Simulation summary

Q: What does HSEsol give for K2ZrTaO6 (Fm-3m) (+0.75% biaxial strain in the (001) plane)?
A: The average DOS within approximately ±0.2 eV of the Fermi level is 0.433 states/eV per atom, the E_strained − E_unstrained is 2.056 meV per atom and the mean in-plane stress (negative in compression) is 3.189 GPa.

Task: estimate the BEEF-vdW result for V2Ir (Fd-3m) (on the lattice of Cr2Ir).
Answer: average DOS within approximately ±0.2 eV of the Fermi level 0.477 states/eV per atom

Q: What does DFT (PBEsol) give for Fe3CoPt2Ni2 (Pmmm) (uniaxially strained by -0.75% along [100])?
A: The average DOS within approximately ±0.2 eV of the Fermi level is 0.781 states/eV per atom, the spin polarization around the Fermi energy is -40.87 %, the max. atomic spin moment m_s is 2.790 μB, the E_strained − E_unstrained is 0.448 meV per atom and the uniaxial tensile stress (negative in compression) is -1.403 GPa.

Q: What does TM give for Cr2Ir (Fd-3m) (under biaxial strain of -0.5% in the (001) plane)?
A: The average DOS within approximately ±0.2 eV of the Fermi level is 0.729 states/eV per atom, the E_strained − E_unstrained is 0.984 meV per atom and the mean in-plane stress (negative in compression) is -2.673 GPa.

Task: estimate the OFR2 result for MnP-type nickel monosilicide (sheared by +5.4% between the [001] and [100] axes).
Answer: average DOS within approximately ±0.2 eV of the Fermi level 0.276 states/eV per atom, E_strained − E_unstrained 15.59 meV per atom and shear stress τ 7.719 GPa

Task: estimate the DFT (PBEsol) result for MgZn2S2Se (I4mm).
Answer: average DOS within approximately ±0.2 eV of the Fermi level 0.091 states/eV per atom

Task: estimate the r2SCAN meta-GGA result for ScSi2 (scandium disilicide) (Cmcm).
Answer: average DOS within approximately ±0.2 eV of the Fermi level 0.365 states/eV per atom

Task: estimate the HSE06 hybrid DFT result for Ti3SiC (Cmcm).
Answer: average DOS within approximately ±0.2 eV of the Fermi level 0.454 states/eV per atom, Hill-averaged shear modulus G_H 122.8 GPa, E_Hill 301.1 GPa, Poisson's ratio (Voigt–Reuss–Hill average) 0.226, longitudinal sound velocity v_l (polycrystalline) 8.702 km s⁻¹ and polycrystalline transverse sound velocity 5.177 km s⁻¹

Q: What does r2SCAN+SOC give for WNi5Al4 (P4/mmm) (+3% (001) biaxial strain, out-of-plane dimension fixed)?
A: The average DOS within approximately ±0.2 eV of the Fermi level is 0.615 states/eV per atom.

Q: What does HSE03 give for CoIr3 (Pm-3m)?
A: The average DOS within approximately ±0.2 eV of the Fermi level is 0.863 states/eV per atom and the average Fermi velocity is 5.829 10⁵ m/s.

Task: estimate the DFT-LDA result for BaAgCl6 (R-3m).
Answer: average DOS within approximately ±0.2 eV of the Fermi level 0.451 states/eV per atom

Q: What does r2SCAN+SOC give for HfV3C3Si (R3m)?
A: The average DOS within approximately ±0.2 eV of the Fermi level is 0.634 states/eV per atom.

Q: What does optB88-vdW give for Zr3Ir2RhIn3 (P-62m)?
A: The average DOS within approximately ±0.2 eV of the Fermi level is 0.542 states/eV per atom.

Q: What does DFT (PBEsol) give for CuZnS2 (P3m1)?
A: The average DOS within approximately ±0.2 eV of the Fermi level is 0.469 states/eV per atom and the average Fermi velocity is 4.003 10⁵ m/s.

Task: estimate the r2SCAN meta-GGA result for CoPtSi (P63/mmc).
Answer: average DOS within approximately ±0.2 eV of the Fermi level 0.548 states/eV per atom

Task: estimate the vdW-DF result for V5CuOs4 (P4/mmm).
Answer: average DOS within approximately ±0.2 eV of the Fermi level 1.286 states/eV per atom

Q: What does optB88-vdW give for Ti3Nb2Cr2 (C2/m)?
A: The average DOS within approximately ±0.2 eV of the Fermi level is 1.371 states/eV per atom.

Q: What does DFT-LDA give for In4Pb (P-3m1)?
A: The average DOS within approximately ±0.2 eV of the Fermi level is 0.442 states/eV per atom.

Q: What does DFT (PBEsol) give for Hf3Ru4Sb (R-3m)?
A: The average DOS within approximately ±0.2 eV of the Fermi level is 0.811 states/eV per atom.

Q: What does HSE06 hybrid DFT give for Ta2Au (Fmmm)?
A: The average DOS within approximately ±0.2 eV of the Fermi level is 0.474 states/eV per atom and the average Fermi velocity is 6.576 10⁵ m/s.

Task: estimate the BEEF-vdW result for Ba2AuAg3Ge4 (P-4m2) (using the Ba2AuAg3Sn4 cell parameters).
Answer: average DOS within approximately ±0.2 eV of the Fermi level 0.572 states/eV per atom

Q: What does DFT (PBEsol) give for Cu3BiS4 (P-43m)?
A: The average DOS within approximately ±0.2 eV of the Fermi level is 0.610 states/eV per atom.

Q: What does SCAN+rVV10 give for YAg2Ga2 (I4/mmm) (on the lattice of YAg2Si2)?
A: The average DOS within approximately ±0.2 eV of the Fermi level is 0.485 states/eV per atom.

Task: estimate the DFT-LDA result for Ni2AgSb (P4/mmm).
Answer: average DOS within approximately ±0.2 eV of the Fermi level 0.711 states/eV per atom and average Fermi velocity 4.183 10⁵ m/s